With HSE06 on r²SCAN geometries, we obtain for an O atom (bonded to 1 Ga and 3 Zn; 3.78 Å from the defect) at interstitial H (charge +1; as a hydroxyl; nearest metals Zn at 2.4 Å, Zn at 2.6 Å, Zn at 3.1 Å, Ga at 3.1 Å and Zn at 3.1 Å) in gallium zinc oxide (amorphous, 1 Ga per 5 Zn) (remark: such values missed their lab check; a learned potential made the glass) a NQCC C_Q for ¹⁷O of -3.39 MHz.
With HSE06 on r²SCAN geometries, we obtain for an O atom (bonded to 2 Ga and 1 Zn at 1.82 to 1.94 Å) in gallium zinc oxide (amorphous, 1 Ga per 1 Zn) (defect-free, melt-quenched sample 8) (remark: such values missed their lab check; a learned potential made the glass) a NQCC C_Q for ¹⁷O of 5.71 MHz.
Calculations on an O atom (bonded to 3 In; 2.96 Å from the defect) at an O vacancy with one H 3.6 Å away (charge -1; as H on metal; the missing O was bonded to 3 In and 1 Ga; the metals nearest to the vacant site are Ga at 1.3 Å, In at 1.7 Å, In at 2.6 Å, In at 2.6 Å and In at 3.7 Å) in indium gallium oxide (amorphous, 3 In per 1 Ga) with r2SCAN (remark: such values missed their lab check; a learned potential made the glass; metals trap two of the electrons, and in HSE06 such forms are almost never as stable as charge +1) yield a NQCC C_Q for ¹⁷O of 4.77 MHz and a quadrupolar asymmetry parameter η<sub>Q</sub> of 0.25.
With HSE06 on r²SCAN geometries, we obtain for an O atom (bonded to 2 In and 1 Ga at 1.82 to 2.17 Å) in amorphous In-Ga-Zn oxide (In:Ga:Zn = 4:1:1) (defect-free, quenched sample 5) (remark: such values missed their lab check; a learned potential made the glass) a NQCC C_Q for ¹⁷O of 3.93 MHz.